## hexagonal CdS (P6₃mc), wurtzite phase, under pure shear stress on the (10-10) plane in the [-12-10] direction
r2SCAN results
remark: on a k-mesh that may miss the band edges
calculated bandgap under a shear strain of 0%: 1.62 eV
calculated bandgap under a shear strain of 1.4%: 1.60 eV
calculated bandgap under a shear strain of 3.5%: 1.56 eV
calculated bandgap under a shear strain of 7%: 1.50 eV
calculated bandgap under a shear strain of 10.5%: 1.45 eV
calculated bandgap under a shear strain of 14%: 1.40 eV